{"formula": "AlH(CH₃)₂(ad) → Al(CH₃)₂(ad) + H(ad) on Al/Sc-terminated Al₃Sc(111) precovered with 10.3 × 10¹⁴ Sc atoms/cm²", "case": "slab cell with a surface area of 1.16 nm²", "xc": "r²SCAN+rVV10//rev-vdW-DF2", "remark": "the same calculation in rev-vdW-DF2 missed its lab check on clean surfaces' barriers; the program warned about an electronic state; it may split as it lands; may include the slab's own magnetism", "transition-state energy relative to the adsorbed reactant [eV]": 0.25}
{"formula": "solid Os(C17H29)(CO)2H (C17H29 has SMILES CC(C)c1c[c-](C(C)C)c(C(C)C)c1C(C)C)", "case": "disordered molecular solid treated as ordered, C2/c symmetry, primitive cell of 4 formula units, packing assumed from the corresponding ruthenium compound", "xc": "rev-vdW-DF2", "remark": "this method missed its lab check on differences between like compounds; probably too high, as the crystal has no thermal expansion or disorder", "subl. entropy (298 K, 1 bar) [J/(mol K)]": 239}
{"formula": "the reaction Si3H8* → SiH3SiH2* + SiH3* on Si-terminated C54-TiSi2(111) precovered with 5.9 I per nm²", "case": "1.36 nm² cell", "xc": "harmonic transition-state theory on optB88-vdW//rev-vdW-DF2", "remark": "the same calculation in rev-vdW-DF2 missed its lab check on clean surfaces' barriers; the layer has a lower arrangement that the search missed; the layer rearranges into a higher form than its reference, and a lower one may exist", "log10 of the unblocked reaction probability per gas-surface encounter at 300 °C (no blocking by the layer)": -14.0}
{"formula": "rutile TiO2 with 1 Mg for Ti and 2 Sb for Ti in 16 formula units", "case": "lowest arrangement found, stress-free, space group Cm", "xc": "HSE06 on r²SCAN+rVV10 geometries", "remark": "not checked against measurements; the rutile cell can't hold a distortion that may lower it; its symmetry isn't settled", "theoretical electronic band gap [eV]": 3.41}
{"formula": "Si₄₆N₃₂C₂₆H₂₈ model of a-SiCN:H at 21 at% H", "case": "reaction Si-C + H2 → Si-H + H-C of one molecule with one Si-C bond, transition state for one representative 1.91 Å Si–C bond, attacked Si coordinated by 2 N and 2 C, leaving C by 1 H and 3 Si at 97°, 112° and 127° to that bond", "xc": "r²SCAN+rVV10", "remark": "the glass is a bond-switching model; other bonds change too", "wavenumber of the imaginary mode with the remaining glass immobilised [1/cm]": 870, "separation between the Si under attack and the departing C [angstrom]": 2.24, "distance between the attacked Si and the attacking H of the molecule [angstrom]": 1.65, "distance between the attacking H of the molecule and the transferred H [angstrom]": 1.16, "d(C_leaving–H_transferred) [angstrom]": 1.26}
{"formula": "alpha-alumina", "case": "Zr-Si pair (Zr_Al–Si_Al), charge +1, spin 1/2, about C1 symmetry, nucleus: Al with 6 O at 1.84 to 1.98 Å, 3.57 Å from the atom with the most spin", "xc": "PBEsol on HSE06 geometries", "remark": "this charge is never the stable one; the sign means little, as η is near 1", "²⁷Al quadrupolar coupling constant [MHz]": -2.50}
{"formula": "HfZrO4", "sg": "Pc", "case": "C on O's site next to Sr on Hf's site, polar orthorhombic phase, Hf and Zr in alternate (001) planes, charge -1, spin 1/2, on the O site with 2 Hf and 1 Zr at a mean 2.11 Å, about C1 symmetry", "xc": "DD-PBE0 on HSE06 geometries", "net unpaired spin on all carbon atoms combined [electrons]": 0.70, "net unpaired spin on all hafnium atoms combined [electrons]": 0.04, "net unpaired spin on all oxygen atoms combined [electrons]": 0.24, "net unpaired spin on all strontium atoms combined [electrons]": 0.01, "net unpaired spin on all zirconium atoms combined [electrons]": 0.02}
{"formula": "monoclinic Hf₀.₅Zr₀.₅O₂, space group P21/c, doped with gadolinium (12.5% of cation sites) and containing 3.12% compensating oxygen vacancies", "case": "on a (001) polar-phase template at +2% epitaxial strain, in its own energetically favored orientation, one Hf₁₄Zr₁₄Gd₄O₆₂ quasirandom configuration", "xc": "DFT (LDA)", "remark": "not checked against measurements", "relative energy with respect to the ferroelectric Pca2_1 film [meV per formula unit]": -43.6}
{"formula": "hafnon (hafnium silicate)", "case": "La-F pair (La_Hf–F_O), -1 charge state, S = 1/2, symmetry close to Cs", "xc": "PBEsol on HSE06 geometries", "remark": "this charge is never the stable one", "net unpaired spin on all fluorine atoms combined [electrons]": 0.00, "net unpaired spin on all hafnium atoms combined [electrons]": 0.09, "net unpaired spin on all lanthanum atoms combined [electrons]": 0.00, "net unpaired spin on all oxygen atoms combined [electrons]": 0.42, "net unpaired spin on all silicon atoms combined [electrons]": 0.49}
{"formula": "the aqueous cleavage of the Si-Si bond of SiF3-SiH2OH (a cluster model of silicon) by water", "case": "3 further explicit waters, in pure water, an alternative to the lowest path found, associative path", "xc": "LC-ωPBE-D3(BJ)/SMD//B3LYP-D4", "remark": "this method missed its lab check", "Gibbs free energy of activation ΔG‡ at 25 °C for the greatest climb from the reactants or any previously reached minimum [kJ/mol]": 102.3}
{"formula": "adsorbed molybdenum cluster of 2 atoms on single-layer MoTe₂", "case": "lowest-energy isomer identified, without surface reaction", "xc": "DFT-PBEsol", "remark": "the same calculation in r2SCAN+rVV10 missed its lab check; the cluster lies on the sheet's other side; rests on an intact structure that is metastable against reacting with the surface", "binding energy per atom relative to free atoms (positive = bound) [eV]": 3.07}
{"formula": "a shorted capacitor of polar (Pca21) Hf0.5Zr0.5O2 (111) between Ru(0001) electrodes", "case": "6 cation planes thick, ordered alloy, hcp Ru strained to fit the film, abrupt single-domain model, polarization counted from cubic fluorite, with Mo in place of all the outermost cations and 1 O added for each outermost cation at its top interface, polarized toward the top interface", "xc": "TASK on r²SCAN+rVV10 geometries", "remark": "not checked against measurements; rough, as the potential in the film isn't linear; the film became distorted at an interface", "E⊥ in the film (normal to the film plane, negative if opposing P) [MV/cm]": 2.9}
{"formula": "gaseous W(CO)5(OH2)", "case": "name: aquapentacarbonyltungsten", "xc": "binary-encounter-Bethe (BEB) theory on G0W0 levels//ωB97X-D3(BJ)", "remark": "not checked against measurements", "total electron impact ionisation cross-section at 50 eV [Å²]": 22.4, "total electron impact ionisation cross-section at 70 eV [Å²]": 24.3, "total electron impact ionisation cross-section at 100 eV [Å²]": 24.4, "total electron impact ionisation cross-section at 200 eV [Å²]": 20.3, "total electron impact ionisation cross-section at 500 eV [Å²]": 12.4, "total electron impact ionisation cross-section at 1000 eV [Å²]": 7.65}
{"formula": "reaction N2* → 2 N* on Sc/Si-terminated ScSi(010) (axes c < a < b)", "xc": "harmonic transition-state theory on r²SCAN+rVV10//rev-vdW-DF2", "remark": "the same calculation in rev-vdW-DF2 missed its lab check on barriers; a lower minimum than the products' lies just after the saddle; an earlier saddle may be higher; no saddle was found on the path", "log10(k_rev/s⁻¹) at 300 °C, per site at unit coverages": 2.1}
{"formula": "AlCl₂I* → AlCl₂* + I* step on a η2-CuAl(001) slab with Al/Cu termination, Miller indices referred to axes b < c < a", "xc": "harmonic transition-state theory on rev-vdW-DF2", "remark": "this method missed its lab check on barriers", "log10(k1/s⁻¹), forward step, T = 200 °C": 9.4, "log10(k1/s⁻¹), forward step, T = 300 °C": 10.1, "log10(k1/s⁻¹), forward step, T = 400 °C": 10.5, "log10(k_rev/s⁻¹) at 300 °C, per site at unit coverages": 9.7, "log10 of the reactive sticking coefficient at 300 °C": 0.0}
{"formula": "m-zirconia", "case": "Si-Ca pair (Si_Zr–Ca_Zr), spin-1/2 center with charge -1 and roughly C1 symmetry", "xc": "r²SCAN on HSE06 geometries", "remark": "this charge is never the stable one", "net unpaired spin on all calcium atoms combined [electrons]": 0.01, "net unpaired spin on all oxygen atoms combined [electrons]": 1.02, "net unpaired spin on all silicon atoms combined [electrons]": 0.00, "net unpaired spin on all zirconium atoms combined [electrons]": -0.02}
{"formula": "Ga-Zn-O in the amorphous phase (Ga:Zn at. ratio 2:1)", "case": "O atom (bonded to 2 Ga and 1 Zn; 3.74 Å from the defect) at interstitial H (charge -1; as a hydroxyl; nearest metals Ga at 2.4 Å, Ga at 2.4 Å, Ga at 2.6 Å, Ga at 2.9 Å and Ga at 3.0 Å)", "xc": "HSE06 on r²SCAN geometries", "remark": "such values missed their lab check; a learned potential made the glass; metals trap two of the electrons; includes a lasting rearrangement of the glass", "¹⁷O quadrupole coupling C_Q (eQV_zz/h) [MHz]": 5.87}
{"formula": "Ti₃AlC(001)/a-HfO₂/Ti₃AlC(001) stack", "case": "C atom (bonded to 6 Ti at 2.08 to 2.13 Å; 3.0 Å from the defect's centre; 2.0 Å into the electrode from the electrode's outer plane) at interstitial O (4.0 Å into the electrode from the electrode's outer plane) in a stack", "xc": "r²SCAN ΔSCF", "remark": "atoms' shifts narrowly missed their lab check; one small model of the interface; the stack's own moments are left out", "C 1s XPS peak position in binding energy (EF = 0, calibrated to one measured peak) [eV]": 282.16, "C 1s BE shift vs. the mean BE inside the defect-free electrode [eV]": 0.06}
{"formula": "C", "sg": "Fd-3m", "case": "Zn on C's site, charge -1, spin 1/2, about C3v symmetry, nucleus: Zn with 4 C at 1.78 to 1.85 Å, part of the defect, 1.85 Å from the atom with the most spin", "xc": "DFT-HSE06", "remark": "the isotropic part lacks core polarization", "smallest-magnitude principal value of the ⁶⁷Zn hyperfine tensor [MHz]": 19.3, "⁶⁷Zn principal hyperfine coupling constant (intermediate in magnitude) [MHz]": -64.3, "principal component of A(⁶⁷Zn) with the largest absolute value [MHz]": -64.3}
{"formula": "cassiterite (tin dioxide)", "case": "S-on-O substitution (S_O), spin magnetic moments of 1 and 0 μB in charge states +1 and 0, respectively", "xc": "DD-r²SCAN", "remark": "one charge is never the lowest (negative U); such values missed their lab check", "emission linewidth at 0 K for electron capture by the +1 charge state [eV]": 0.45, "emission FWHM at 0 K for hole capture in charge state 0 [eV]": 0.44}
{"formula": "single Zn adatom on a pseudomorphic Zn bilayer on the Cu(100) surface", "xc": "r²SCAN+rVV10", "remark": "probably depends on the cell's size; the added element's arrangement is assumed", "dTS(ad–Zn), shortest, lowest-barrier hop [angstrom]": 2.42, "adatom height at the transition state of the easiest hop, relative to the clean surface's outermost atom [angstrom]": 1.25, "Bader charge at the transition state of the lowest-barrier hop [e]": 0.02, "absolute Hirshfeld spin moment of the adatom at the saddle point of the easiest hop [μ_B]": 0.00}
{"formula": "In-Zn-O in the amorphous phase (In:Zn at. ratio 2:1)", "case": "Zn atom (bonded to 4 O; 2.62 Å from the defect) at interstitial H (charge +1; as a hydroxyl; nearest metals Zn at 2.4 Å, Zn at 2.5 Å, In at 2.6 Å, Zn at 2.6 Å and Zn at 3.0 Å)", "xc": "DFT-r2SCAN", "remark": "not checked against measurements; a learned potential made the glass; without the cell's charged background, about 0.2 eV higher per unit of positive charge; with the core hole its sign may differ", "ΔEB(Zn 1s, initial state) with respect to the pristine-film Zn average [eV]": 0.11, "Zn 1s binding energy shift in the initial-state approximation, relative to the same atom without the defect [eV]": 0.13}
{"formula": "In-Ga-O in the amorphous phase (In:Ga at. ratio 1:2)", "case": "In atom (with a share of the trapped electrons; neighbours O at 2.09, 2.12, 2.25 and 2.30 Å; nearest metal In at 2.82 Å; 2.74 Å from the defect) at interstitial H (charge -1; as a hydroxyl; nearest metals Ga at 2.5 Å, Ga at 2.6 Å, In at 2.7 Å, In at 3.2 Å and Ga at 3.2 Å)", "xc": "DFT-r2SCAN", "remark": "such values missed their lab check, which had only other elements; a learned potential made the glass; metals trap two of the electrons, and in HSE06 such forms are almost never as stable as charge +1; the sign means little, as η is near 1", "¹¹⁵In NQCC (C_Q) [MHz]": 186, "electric field gradient asymmetry parameter": 0.87}
{"formula": "amorphous SiO2 with 4.1 OH per nm²", "case": "etch step (*O)3Si(OH) + HF(g) + NH3(g) → (*O)2SiF(OH) + *OH + NH3(g) (HF breaking the Si-O back bond, with NH3 as the proton's relay), at a site where one Si atom starts bonded to O at 1.59, O at 1.61, O at 1.64, O at 1.65 Å, 1.45 nm² cell", "xc": "transition-state theory on ωB97M-V//r²SCAN+rVV10", "remark": "r2SCAN+rVV10 missed its lab check on barriers; one patch of a glass that a learned potential made; one site of one small amorphous model; the surface is metastable, as it has a lower form", "log10 k (k in s⁻¹) at 25 °C, starting from the adsorbed state": -0.7, "log10 k (k in s⁻¹) at 250 °C, starting from the adsorbed state": 4.9, "log10 k (k in s⁻¹) at 600 °C, starting from the adsorbed state": 7.9}